Simulation summary

- quarter-monolayer O on Ir(111), fcc hollow sites, (2×2) periodicity, reaction RuCp2 → C10H9Ru* + H* (dissociative adsorption), surface supercell of 1.02 nm²: RPBE//r2SCAN+rVV10 (remark: r2SCAN+rVV10 missed its lab check on barriers; a higher saddle may lie on the way; the saddle covers only a later part of the step; the saddle covers only part of the step) reverse barrier height Eb,rev -0.04 eV
- wurtzite AlN (P63mc), Ca on Al's site next to interstitial H, charge +1, spin 1/2, about C1 symmetry, nucleus: N with 4 Al at 1.85 to 1.90 Å, 2.82 Å from the atom with the most spin: PBEsol on HSE06 geometries isotropic hyperfine parameter A_iso of ¹⁴N 1.39 MHz, ¹⁴N anisotropic hyperfine constant b (A∥ = a + 2b) 3.54 MHz, CQ(¹⁴N) 0.19 MHz, net spin within the atom's Voronoi cell 0.066 electrons